DFT results

We ran DFT (r2SCAN) on hexagonal Cu4Zr3P2 (space group P-62m) and found that its average QTAIM charge of Zr is 1.51 e, its average QTAIM charge of Cu is -0.37 e and its average QTAIM charge of P is -1.54 e.
We ran DFT (r2SCAN) on rhombohedral In2Au4ScLa (space group R-3m) and found that its average QTAIM charge of La is 1.61 e, its average QTAIM charge of Sc is 1.67 e, its average QTAIM charge of Au is -1.05 e and its average QTAIM charge of In is 0.45 e.
When triclinic C19H14FNO2 (space group P-1) is calculated with r2SCAN+rVV10, the average QTAIM charge of C is 0.17 e, the average QTAIM charge of H is 0.08 e, the average QTAIM charge of O is -1.19 e, the average QTAIM charge of N is -1.30 e and the average QTAIM charge of F is -0.69 e.
We ran DFT (r2SCAN) on Ti4InPN2 (space group P-6m2) and found that its average QTAIM charge of Ti is 1.52 e, its average QTAIM charge of In is -0.87 e, its average QTAIM charge of P is -1.38 e and its average QTAIM charge of N is -1.91 e.
When tetragonal In2PdTi3 (space group P4/mmm) is calculated with DFT (r2SCAN), the average QTAIM charge of Ti is 1.05 e, the average QTAIM charge of Pd is -1.40 e and the average QTAIM charge of In is -0.88 e.
We ran DFT (r2SCAN) on hexagonal Ga2ZnHf6 (space group P-62m) and found that its average QTAIM charge of Hf is 0.82 e, its average QTAIM charge of Zn is -1.75 e and its average QTAIM charge of Ga is -1.58 e.
We ran r2SCAN+U+rVV10 on trigonal MnCeBr6 (space group P-31m) and found that its average QTAIM charge of Ce is 2.03 e, its average QTAIM charge of Mn is 1.33 e and its average QTAIM charge of Br is -0.56 e.
We ran DFT (r2SCAN) on monoclinic In3Nb4Sc2C3 (space group C2/c) and found that its average QTAIM charge of Sc is 1.57 e, its average QTAIM charge of Nb is 1.24 e, its average QTAIM charge of In is -0.73 e and its average QTAIM charge of C is -1.97 e.
We ran r2SCAN+rVV10 on triclinic C14H26NiO6 (space group P-1) and found that its average QTAIM charge of Ni is 1.38 e, its average QTAIM charge of H is 0.08 e, its average QTAIM charge of C is 0.28 e and its average QTAIM charge of O is -1.20 e.
When tetragonal RuMgLaBaO6 (space group I-4) is calculated with DFT (r2SCAN), the average QTAIM charge of Ba is 1.57 e, the average QTAIM charge of La is 2.17 e, the average QTAIM charge of Mg is 1.76 e, the average QTAIM charge of Ru is 2.09 e and the average QTAIM charge of O is -1.26 e.
We ran DFT (r2SCAN) on monoclinic AlGa2LaS6 (space group C2/c) and found that its average QTAIM charge of La is 1.99 e, its average QTAIM charge of Ga is 1.36 e, its average QTAIM charge of Al is 2.35 e and its average QTAIM charge of S is -1.18 e.
We ran DFT (r2SCAN) on monoclinic PtRh2Ta2 (space group C2/m) and found that its average QTAIM charge of Ta is 1.34 e, its average QTAIM charge of Rh is -0.76 e and its average QTAIM charge of Pt is -1.15 e.
When cubic GdKCs2I6 (space group Fm-3m) is calculated with r2SCAN+rVV10, the average QTAIM charge of Cs is 0.89 e, the average QTAIM charge of K is 0.80 e, the average QTAIM charge of Gd is 1.88 e and the average QTAIM charge of I is -0.74 e.
We ran r2SCAN+U on monoclinic Co3Cs2F8 (space group C2/m) and found that its average QTAIM charge of Cs is 0.93 e, its average QTAIM charge of Co is 1.53 e and its average QTAIM charge of F is -0.81 e.
We ran r2SCAN+U on Zn2CrO4 (space group Imma) and found that its average QTAIM charge of Zn is 1.37 e, its average QTAIM charge of Cr is 2.04 e and its average QTAIM charge of O is -1.20 e.
We ran DFT (r2SCAN) on monoclinic LaBa5 (space group Cm) and found that its average QTAIM charge of Ba is 0.27 e and its average QTAIM charge of La is -1.36 e.